Computed values

We ran LDA on Ga2AlK3Sb3H3 in Cm, monoclinic (remark: doubtful: it includes the strain energy of another functional's geometry) and found that its formation energy per atom is -0.35 eV atom⁻¹.

When Sc4Nb3VSi4 in I-42m is calculated with r²SCAN, the formation energy per atom is -0.69 eV atom⁻¹.